| compound | space group | system | functional | remark | result |
|---|---|---|---|---|---|
| ZnAuF5 | P-1 | - | Meep, on r²SCAN with the gap of HSE06 | - | ER of the wire-grid polarizer (WGP) at 193 nm 4.8 dB; transmission of the wire grid at 193 nm 70 % |
| K4Hf5O12 | P-3m1 | - | Meep, on r²SCAN with the gap of HSE06 | - | ER of the wire-grid polarizer (WGP) at 193 nm 11.4 dB; transmission of the wire grid at 193 nm 47 % |
| orthorhombic Rb₂Au₄Cd₅ | Fmmm | - | Meep, on r²SCAN | - | ER of the wire-grid polarizer (WGP) at 193 nm -0.1 dB; transmission of the wire grid at 193 nm 13 % |
| rhombohedral Sm₆WO₁₂ | R3̄ | - | Meep, on r²SCAN with the gap of HSE06 | - | ER of the wire-grid polarizer (WGP) at 193 nm 14.1 dB; transmission of the wire grid at 193 nm 46 % |
| tetragonal Ni₅SnSe₂ | I4/mmm | gap: HSE06, wavelength: 193, period: 100, width: 30, height: 150 | an index that was given by hand | with an index that was given by hand | ER of the wire-grid polarizer (WGP) at 193 nm 15.3 dB; transmission of the wire grid at 193 nm 26 %; film refractive index at 193 nm 1.34; 193 nm k value of the film 1.76 |
| cubic NaSrZrSbO₆ | F4̄3m | gap: G0W0, wavelength: 193, period: 100, width: 30, height: 150 | Meep, on r²SCAN with the gap of G0W0 from r²SCAN | - | ER of the wire-grid polarizer (WGP) at 193 nm 0.3 dB; transmission of the wire grid at 193 nm 96 % |
| tetragonal Hg₆Tl | P4/mmm | - | Meep, on r²SCAN | - | ER of the wire-grid polarizer (WGP) at 193 nm -2.1 dB; transmission of the wire grid at 193 nm 10 % |
| CaLa2O4 | Cmce | - | Meep, on r²SCAN with the gap of HSE06 | - | ER of the wire-grid polarizer (WGP) at 193 nm 19.9 dB; transmission of the wire grid at 193 nm 18 % |